## baddeleyite-type HfO2, Ba_{Hf}–V_{O} complex, charge -3, spin 1/2, on the O site with 3 Hf at a mean 2.08 Å, about C1 symmetry
DD-PBE0 on HSE06 geometries results
total spin population on the Ba atoms: 0.02 electrons
total spin population on the Hf atoms: 0.64 electrons
total spin population on the O atoms: 0.34 electrons